| compound | symmetry | functional | result |
|---|---|---|---|
| C6H9N3O5S | Cc | r2SCAN+rVV10 | V_zz(S) 2.27 ×10²¹ V/m²; S quadrupolar asymmetry parameter η_Q 0.54; size of the S NMR quadrupolar coupling C_Q 3.81 MHz; highest ν_NQR(S) 2.00 MHz |
| Pt9CuAl2 | P4/mmm | DFT-r2SCAN | V_zz(Al) -0.10 ×10²¹ V/m²; Al quadrupolar asymmetry parameter η_Q 0.00; size of the Al NMR quadrupolar coupling C_Q 0.366 MHz; highest ν_NQR(Al) 0.110 MHz |
| WNi₂ZnO₆ | R3, rhombohedral | r2SCAN+U | V_zz(Zn) 8.76 ×10²¹ V/m²; Zn quadrupolar asymmetry parameter η_Q 0.00; size of the Zn NMR quadrupolar coupling C_Q 25.9 MHz; highest ν_NQR(Zn) 7.76 MHz; V_zz(W) 13.2 ×10²¹ V/m²; W quadrupolar asymmetry parameter η_Q 0.00 |
| SnInY | P3m1, trigonal | DFT-r2SCAN | V_zz(Y) 2.50 ×10²¹ V/m²; Y quadrupolar asymmetry parameter η_Q 0.00; V_zz(In) 1.27 ×10²¹ V/m²; In quadrupolar asymmetry parameter η_Q 0.00; size of the In NMR quadrupolar coupling C_Q 23.6 MHz; highest ν_NQR(In) 3.94 MHz |
| CuPaS3 | Cmcm | DFT-r2SCAN | V_zz(Cu) 2.76 ×10²¹ V/m²; Cu quadrupolar asymmetry parameter η_Q 0.72; size of the Cu NMR quadrupolar coupling C_Q 14.7 MHz; highest ν_NQR(Cu) 7.95 MHz |
| In₃CuSc₃Si₂ | P6̄2m, hexagonal | DFT-r2SCAN | V_zz(Sc) 1.06 ×10²¹ V/m²; Sc quadrupolar asymmetry parameter η_Q 0.62; size of the Sc NMR quadrupolar coupling C_Q 5.65 MHz; highest ν_NQR(Sc) 1.16 MHz; V_zz(Cu) -1.67 ×10²¹ V/m²; Cu quadrupolar asymmetry parameter η_Q 0.00 |
| Ni₂Fe₃N | P4₁32, cubic | DFT-r2SCAN | V_zz(Fe) 3.15 ×10²¹ V/m²; Fe quadrupolar asymmetry parameter η_Q 0.19; V_zz(Ni) -0.37 ×10²¹ V/m²; Ni quadrupolar asymmetry parameter η_Q 0.00; size of the Ni NMR quadrupolar coupling C_Q 1.46 MHz; highest ν_NQR(Ni) 0.732 MHz |
| MnPb₂SbO₈ | C2/m, monoclinic | DFT-r2SCAN | V_zz(Sb) -9.99 ×10²¹ V/m²; Sb quadrupolar asymmetry parameter η_Q 0.92; size of the Sb NMR quadrupolar coupling C_Q 131 MHz; highest ν_NQR(Sb) 35.2 MHz |
| Al₃Ag₂Ba | P6/mmm, hexagonal | DFT-r2SCAN | V_zz(Al) 0.77 ×10²¹ V/m²; Al quadrupolar asymmetry parameter η_Q 0.86; size of the Al NMR quadrupolar coupling C_Q 2.75 MHz; highest ν_NQR(Al) 0.743 MHz |
| SnGa₄ | I4/mmm, tetragonal | DFT-r2SCAN | V_zz(Sn) -2.08 ×10²¹ V/m²; Sn quadrupolar asymmetry parameter η_Q 0.00 |
| NiLaSb | P6₃mc, hexagonal | DFT-r2SCAN | V_zz(La) -2.85 ×10²¹ V/m²; La quadrupolar asymmetry parameter η_Q 0.00; size of the La NMR quadrupolar coupling C_Q 14.2 MHz; highest ν_NQR(La) 3.05 MHz; V_zz(Ni) 5.15 ×10²¹ V/m²; Ni quadrupolar asymmetry parameter η_Q 0.00 |
| CuMg₂Si₂ | C2/m, monoclinic | DFT-r2SCAN | V_zz(Cu) 1.94 ×10²¹ V/m²; Cu quadrupolar asymmetry parameter η_Q 0.62; size of the Cu NMR quadrupolar coupling C_Q 10.3 MHz; highest ν_NQR(Cu) 5.48 MHz |